{"compound": "gas-phase dissociation ZrEtCl3 → ZrCl3 + C2H5", "method": "PBE0-D3(BJ)//ωB97X-D3(BJ)", "remark": "not checked against measurements", "BDE at 0 K [eV]": 2.75}
{"compound": "amorphous HfO2 with 6.7 F per nm²", "system": "etch step *HfF4 + HF(g) → *HfF4-F + H (on 1 O) (HF splitting its H-F bond), at a site where one Hf atom starts bonded to O at 1.96, O at 2.03, O at 2.03, F at 2.16, F at 2.18, F at 2.25, F at 2.43 Å, 1.19 nm² cell", "method": "ωB97M-V//r2SCAN+rVV10", "remark": "not checked against measurements; a barrierless path may exist; a higher saddle may lie on the way; one patch of a glass that a learned potential made; one site of one small amorphous model; the saddle covers only a later part of the step; the surface is metastable, as it has a lower form", "intrinsic activation energy (relative to the adsorbed reactant) [eV]": 0.26, "saddle-point energy relative to the separated reactants [eV]": -0.77}
{"compound": "a-In-Zn-O (cation ratio In:Zn = 2:1)", "system": "In atom (neighbours O at 2.05, 2.13, 2.18, 2.19 and 2.19 Å; nearest metal In at 3.03 Å; 2.13 Å from the defect) at an O vacancy (charge +1; the missing O was bonded to 3 In; nearest metals In at 2.0 Å, In at 2.1 Å, In at 2.9 Å, In at 3.2 Å and In at 3.7 Å)", "method": "LAK on r2SCAN geometries", "remark": "a learned potential made the glass; it may ionize in a larger cell; this form is never the stable one in HSE06", "s-projected atomic spin population (PAW sphere) [electrons]": 0.011, "p spin population ρp inside the atom's PAW sphere [electrons]": 0.003, "local d spin magnetization in the PAW sphere [electrons]": 0.002}
{"compound": "Ni(OH)⁻(g) → Ni⁻(g) + OH(g)", "method": "ωB97M-V//ωB97X-D3(BJ)", "remark": "not checked against measurements; the double hybrid and the other functionals disagree; a ground state's spin is unsure", "ΔE_diss(0 K) [eV]": 3.36}